Simulation summary

MnPt2Ni9 (space group P2/m)
functional: GGA-PBE
density of states within about 0.4 eV of the Fermi level: 1.316 states/eV per atom
spin polarisation near the Fermi level: -40.46 %
largest spin moment on one atom: 3.320 μB

trigonal Mo2S3Te (space group P3m1), neutral sulfur vacancy (site 2 of 3), vs. pure elements, 24 atoms/cell
functional: PBE+D3(BJ)
formation energy: 3.54 eV

tetragonal NbV5Sn2 (space group P-4m2)
functional: GGA-PBE
energy of mixing from V3Sn and Nb3Sn in the Pm-3n structure: 20.53 meV/atom

novgorodovaite (CaCH2O3Cl), neutral carbon interstitial, calculated in a cell of 32 atoms
functional: WC
calculated widest gap near the Fermi level: 1.640 eV
calculated gap between filled and empty levels: 1.640 eV

(111) AuCu3-type LaPd3 surface, film thickness 7.3 Å
functional: r²SCAN
work function: 3.54 eV

(001) rutile GeO2 surface, film thickness 4.3 Å
functional: DFT-LDA
ionization potential: 7.05 eV

cubic GaAs
functional: DFT-LDA
remark: doubtful: it includes the strain energy of another functional's geometry
formation energy: -0.30 eV/atom
observed: formation enthalpy -71 kJ/mol (298 K)

Mg4Se3S (space group Pm-3m)
functional: DFT-LDA
formation energy: -1.28 eV/atom

monoclinic ZnPTe3 (space group C2/m), ultrathin sheet, 1-layer-thick film
functional: optB88-vdW
calculated smallest direct gap: 0.580 eV

GeS2, sheet
functional: GGA-PBE
electron affinity: 4.33 eV

Al3P2As (space group Imm2)
functional: revPBE+D3(BJ)
remark: doubtful: it includes the strain energy of another functional's geometry
formation energy: -0.47 eV/atom

WMoGeSi3 (space group P4mm), (110) surface, 9.2 Å film
functional: PW91
remark: doubtful: it includes the strain energy of another functional's geometry
surface energy: 2.05 J/m2

RuPdZnPb (space group P4mm), neutral Pd-on-Zn antisite, 32-atom cell, from the pure elements
functional: GGA-PBEsol
formation energy: 0.68 eV

Ta2AsP (space group Imm2), (010) surface, 5.1 Å film
functional: GGA-PBEsol
density of states within about 0.2 eV of the Fermi level: 0.936 states/eV per atom

Zn10S6Te3Se (space group P1)
functional: GGA-PBEsol
hole mass (harmonic mean over directions): 0.307 m_e
energy of mixing from Zn5S3Se2 and Zn5S3Te2 in the C2 structure: 3.384 meV/atom

WMoSe2Te2 (space group P-6m2), under -0.75% of biaxial strain in the (0001) plane (on the ordered crystal's own axes)
functional: DFT-LDA
calculated widest gap near the Fermi level: 0.574 eV
calculated gap between filled and empty levels: 0.574 eV